Relaxed structures from a DFT study of a free-standing (101) film of 8 cation layers cut from monoclinic (P21/c) HfO2; with 2 H2O taken up on each face per 41 Å² cell

They can include metastable forms, forms that only their symmetry keeps from distorting, and reference structures, such as a clean host or a free molecule. Many lattices were held, and may come from another functional. Learned potentials proposed many of the starting structures, and made any amorphous part.

A film (8 H, 16 Hf and 36 O atoms), relaxed in r2SCAN+rVV10:
60
Lattice="5.1829 0 0 0 7.8778 0 0 0 30.5" pbc="T T F"
H 0.039 3.257 7.005
H 3.736 0.68 7.265
O 0.437 3.913 7.583
O 4.508 1.097 7.661
H 1.469 2.242 8.245
H 3.775 2.563 8.64
O 1.637 1.531 8.889
O 3.925 6.469 9.009
Hf 0.112 0.115 9.248
Hf 5.059 4.771 9.274
O 3.617 3.19 9.378
O 1.283 6.311 9.447
O 3.896 0.623 10.643
O 1.014 3.685 10.598
Hf 2.378 2.238 10.814
Hf 2.779 6.649 10.857
O 1.261 0.462 11.116
O 4.137 5.166 11.178
O 3.839 2.636 12.302
O 1.615 5.675 12.277
Hf 0.202 4.249 12.517
Hf 4.96 0.837 12.625
O 1.325 2.452 12.796
O 3.488 7.334 12.813
O 3.912 4.687 13.992
O 0.885 7.658 13.963
Hf 2.369 6.281 14.168
Hf 2.794 2.884 14.281
O 4.31 1.542 14.525
O 1.245 4.467 14.486
O 1.728 1.768 15.632
O 3.849 6.731 15.664
Hf 0.208 0.429 15.87
Hf 4.966 4.913 15.99
O 1.339 6.5 16.149
O 3.433 3.59 16.199
O 3.924 0.884 17.347
O 0.837 3.794 17.324
Hf 2.369 2.468 17.523
Hf 2.802 6.949 17.626
O 1.234 0.643 17.852
O 4.31 5.618 17.906
O 1.675 5.881 18.92
O 3.852 2.872 19.011
Hf 4.977 1.095 19.321
Hf 0.215 4.508 19.293
O 1.356 2.644 19.479
O 3.424 7.695 19.581
O 3.91 4.923 20.697
O 0.779 7.715 20.727
Hf 2.753 3.172 20.897
Hf 2.478 6.39 20.85
O 1.375 4.672 21.12
O 4.516 2.022 21.252
H 0.438 0.061 21.602
H 0.083 2.121 21.874
O 1.924 2.156 22.393
O 2.813 7.204 22.639
H 2.293 1.297 22.658
H 3.129 6.92 23.495
